First-principles data

Hf3S3Se2Te [P3m1], Sb_Te center, on 1 of 4 sublattice sites | PET-OMat-S (machine-learned potential) (remark: doubtful: it includes the strain energy of another functional's geometry) | substitution energy E_sub 1.2 eV
GaSH [P1], P_S center (site 1 of 2), on 1 of 8 sublattice sites | BEEF-vdW (remark: doubtful: it includes the strain energy of another functional's geometry) | substitution energy E_sub 2.0 eV